Simulation summary

CH3 adsorbed on the (10-15) face of ruthenium with an existing adlayer of 1.8 acac/nm², 1.69 nm² cell, acac: acetylacetonate
functional: rev-vdW-DF2
shortest C-Ru distance (adsorbate C, surface Ru): 2.16 Å
longest intra-adsorbate C-H bond length: 1.14 Å